| Crystal | Space group | Theory | Shear modulus μ [GPa] | Young's modulus of elasticity [GPa] |
|---|---|---|---|---|
| GaPdLi₂ | #216 | r2SCAN meta-GGA | 31 | 82 |